amorphous Ga2O3, Ga atom (bonded to 4 O at 1.78 to 1.89 Å), defect-free, quenched sample 1 by HSE06 on r2SCAN geometries (remark: such values missed their lab check; a learned potential made the glass) => quadrupole interaction constant C_Q of the ⁷¹Ga nucleus -24.8 MHz
amorphous InGaZnO4, Ga atom (bonded to 4 O; 2.89 Å from the defect) at an O vacancy holding two H (charge +2; as one H on metal and a hydroxyl; the missing O was bonded to 2 In, 1 Ga and 1 Zn; nearest metals In at 2.0 Å, Zn at 2.1 Å, Ga at 2.3 Å, In at 2.8 Å and Zn at 3.2 Å) by LAK on r2SCAN geometries (remark: such values missed their lab check; a learned potential made the glass) => quadrupole interaction constant C_Q of the ⁷¹Ga nucleus -13.9 MHz
amorphous In-Ga oxide (In:Ga = 1:1), Ga atom (bonded to 4 O; 3.72 Å from the defect) at an O vacancy (charge +2; the missing O was bonded to 2 In and 1 Ga; nearest metals In at 2.2 Å, In at 2.4 Å, Ga at 2.8 Å, Ga at 3.1 Å and Ga at 3.4 Å) by HSE06 on r2SCAN geometries (remark: such values missed their lab check; a learned potential made the glass; includes a lasting rearrangement of the glass) => quadrupole interaction constant C_Q of the ⁷¹Ga nucleus 19.5 MHz
In-Ga-O in the amorphous phase (In:Ga at. ratio 3:1), Ga atom (bonded to 5 O; to 4 O without the defect; 1.94 Å from the defect) at an O vacancy (charge +2; the missing O was bonded to 3 In and 1 Ga; nearest metals Ga at 1.9 Å, In at 2.3 Å, In at 2.5 Å, In at 2.5 Å and In at 3.4 Å) by r2SCAN (remark: such values missed their lab check; a learned potential made the glass; includes a lasting rearrangement of the glass) => quadrupole interaction constant C_Q of the ⁷¹Ga nucleus 21.8 MHz, quadrupolar asymmetry 0.27
amorphous 4:1:1 indium-gallium-zinc oxide, Ga atom (bonded to 5 O at 1.88 to 2.07 Å), defect-free, melt-quenched sample 1 by r2SCAN with semicore states (remark: such values missed their lab check; a learned potential made the glass; the sign means little, as η is near 1) => quadrupole interaction constant C_Q of the ⁷¹Ga nucleus 9.5 MHz
amorphous In-Ga-Zn oxide (In:Ga:Zn = 2:1:1), Ga atom (bonded to 5 O at 1.86 to 2.03 Å), defect-free, quenched sample 4 by r2SCAN with semicore states (remark: such values missed their lab check; a learned potential made the glass) => quadrupole interaction constant C_Q of the ⁷¹Ga nucleus -6.7 MHz
amorphous 1:4:1 indium-gallium-zinc oxide, Ga atom (bonded to 6 O; 3.71 Å from the defect) at an O vacancy holding one H (charge +1; as H on metal; the missing O was bonded to 3 Ga; nearest metals Ga at 1.8 Å, Ga at 2.0 Å, Ga at 2.2 Å, Ga at 3.1 Å and Zn at 3.1 Å) by LAK on r2SCAN geometries (remark: such values missed their lab check; a learned potential made the glass) => quadrupole interaction constant C_Q of the ⁷¹Ga nucleus 4.5 MHz
amorphous In-Ga-Zn oxide (In:Ga:Zn = 3:1:2), Ga atom (bonded to 5 O at 1.87 to 1.97 Å), defect-free, quenched sample 6 by LAK on r2SCAN geometries (remark: such values missed their lab check; a learned potential made the glass) => quadrupole interaction constant C_Q of the ⁷¹Ga nucleus 5.4 MHz
amorphous 5:1:6 indium-gallium-zinc oxide, Ga atom (bonded to 5 O; 3.58 Å from the defect) at an O vacancy holding one H (charge -1; as H on metal; the missing O was bonded to 3 In; nearest metals In at 1.9 Å, In at 2.2 Å, In at 2.4 Å, In at 2.5 Å and Ga at 3.6 Å) by r2SCAN (remark: such values missed their lab check; a learned potential made the glass; it may ionize in a larger cell; metals trap two of the electrons, and in HSE06 such forms are almost never as stable as charge +1; includes a lasting rearrangement of the glass) => quadrupole interaction constant C_Q of the ⁷¹Ga nucleus -25.4 MHz, quadrupolar asymmetry 0.30
amorphous 1:3:2 indium-gallium-zinc oxide, Ga atom (bonded to 4 O at 1.81 to 1.87 Å), defect-free, melt-quenched sample 3 by LAK on r2SCAN geometries (remark: such values missed their lab check; a learned potential made the glass) => quadrupole interaction constant C_Q of the ⁷¹Ga nucleus -19.5 MHz